Calculated properties

With LDA, we obtain for Ti₆InSn in #25 (superlattice, 1/1 stacking) (remark: doubtful: it includes the strain energy of another functional's geometry) a formation energy of -0.25 eV/atom. Calculations on Pd3S in Cmcm with HISS yield a theoretical band gap of 0.00 eV. With HSE12s, we obtain for IrRh2Ga3 in P4/mmm a density of states within about 0.4 eV of the Fermi level of 0.301 states/eV per atom. With SevenNet-0 (machine-learned potential), we obtain for SrNiRuGe2 in I-4m2 a volume of 19.2 Å³/atom. With MVS, we obtain for SrNiAu₂ in #160 (remark: doubtful: the average over energy may be far from the value at the Fermi level itself, and can even change the other way) a density of states within about 0.4 eV of the Fermi level of 0.582 states/eV per atom. With GGA-PBEsol, we obtain for TaNi2Al in Fm-3m a formation energy of -0.47 eV/atom. Calculations on an atomically thin sheet of Ni₃GeTe₂ with r2SCAN+rVV10 yield a density of states within about 0.2 eV of the Fermi level of 0.540 states/eV per atom. Calculations on Y5C in R-3m with BLYP (remark: doubtful: it includes the strain energy of another functional's geometry) yield a formation energy of -0.21 eV/atom.